Task: estimate the r²SCAN result for La2V2As2O3 in No. 139.
Answer: density 6.19 g/cm³, cohesive energy 5.87 eV/atom and states at Fermi level 0.282 per eV per atom

Task: estimate the r²SCAN result for WC-type VN in P-6m2.
Answer: density 6.35 g/cm³, energy above competing phases -187 meV/atom, cohesive energy 6.07 eV/atom and states at Fermi level 0.10 per eV per atom
As measured, VN (B1 rock-salt, Fm-3m) has a density of 6.04 g/cm³ (directly measured, not X-ray). As measured, VN (NaCl type, Fm-3m) has a cohesive energy of 6.24 eV per atom.

Task: estimate the r²SCAN result for Ti5VSb2 in P-4m2.
Answer: density 6.40 g/cm³, energy above competing phases 24 meV/atom, cohesive energy 4.55 eV/atom and states at Fermi level 1.06 per eV per atom

Q: What does r²SCAN give for niobium cobalt carbide (NbCoC) in No. 62?
A: The density is 8.87 g/cm³, the energy above competing phases is 268 meV/atom, the cohesive energy is 6.42 eV/atom and the states at Fermi level is 0.20 per eV per atom.